Within MACE-MPA-0 (machine-learned potential), ZnCdAl4O8 (space group F-43m, no. 216) is found to have a ΔEf of -2.67 eV/atom.
Within PET-MAD-S 1.6 (machine-learned potential), In7Sn (space group P-6m2, no. 187) (remark: without LO-TO splitting) is found to have a highest Γ-point phonon frequency of 112 cm⁻¹.
Within PBE, YLuO3 (space group P3m1, no. 156) (+3% biaxial strain in the (0001) plane, other dimensions held) is found to have an electron effective mass of 0.39 m_e.
MgAlSe2I (space group P2/m) was studied in TPSS, where its min. optical phonon freq. at Γ (imag. as negative) equals 45.94 cm⁻¹.
Within PBEsol, Zn4SSeTe2 (space group Pm, no. 6) (at 1.5 GPa) is found to have an atomic volume of 24.2 Å3/atom.
Ni2H (space group R-3m, no. 166) (spins alternating (0001) planes) was studied in PBE, where its atomic volume equals 7.9 Å3/atom.
CrMoN2 (space group Pmm2, no. 25) (-0.5% biaxial strain in the (001) plane) was studied in PBE, where its calculated band-gap energy equals 0.00 eV.
In3Al3As2Sb4 (space group Cm, no. 8) (+2.25% uniaxial strain along [001]) was studied in PBE, where its atomic volume equals 31.2 Å3/atom.
cubic PTO (at 8 GPa) was studied in r2SCAN, where its hole conductivity effective mass (directional harmonic mean) equals 0.431 m_e.
wurtzite silicon carbide (started as wurtzite) was studied in r2SCAN (remark: doubtful: it includes the strain energy of another functional's geometry), where its ΔE relative to R3m equals -883.9 meV atom⁻¹.
Within HSE06+D3(BJ), LiSbSe2 (space group P3m1, no. 156) is found to have a calculated lowest direct bandgap of 0.649 eV.
Ge4SnSeTe4 (space group R3m, no. 160) was studied in PET-OMAD-S (machine-learned potential), where its atomic volume equals 26.2 Å3/atom.
nitratine (sodium nitrate) (space group R-3c, no. 167) (+1.5% biaxial strain in the (0001) plane) was studied in PET-OMAD-S (machine-learned potential), where its ΔE vs. the undeformed cell equals 1.071 meV atom⁻¹ and its mean in-plane normal stress in the tension-positive convention equals 0.893 GPa.
Ti3ZrN4 (space group C2/m) was studied in LDA, where its ΔEf equals -2.38 eV/atom.
Sr2CdMoS6 (space group I4/m, no. 87) was studied in LDA, where its net magnetic moment μ equals 0.00 μ_B/atom.
LaFe3B4O12 (space group R32) (+1.5% biaxial strain in the (0001) plane) was studied in PBEsol (remark: not the ground state; doubtful: two programs disagree under PBEsol), where its hole conductivity effective mass (directional harmonic mean) equals 2.626 m_e.